Computed values

Calculations on a MoZn$_{3}$(0001) slab in P6$_{3}$/mmc, hexagonal (thickness t = 4.4 Å) with HSE06 (remark: doubtful) yield a WF of 4.23 eV.
With PBEsol, we obtain for GdRhSi in Pnma, orthorhombic a V/N of 17.7 Å³/atom.